Crystal, Case, Method, Remark, "log10 of the reverse rate constant in s⁻¹ at 300 °C, per site at unit coverages"
reaction Ru(cod)(CO)3* → Ru(CO)3* + cod* on Ru(0001), "cod: 1,5-cyclooctadiene", harmonic transition-state theory on RPBE//rev-vdW-DF2, a ligand is bound by another atom than usual, -6.0